Computed values

HSE predicts that Au on Si's site in 4H-SiC (P63mc) (4H polytype, hexagonal (h) Si site, charge -1, 2 unpaired electrons) (remark: its small supercell probably lowers the symmetry; from a small supercell, whose images affect the defect strongly; the force constants are rough) has an on-site force constant of Au along the softest direction of 12.1 eV/Å², an Au self-force constant in the principal direction of intermediate stiffness of 12.2 eV/Å² and an on-site spring constant k$_{max}$ of gold in the direction of greatest stiffness of 13.8 eV/Å².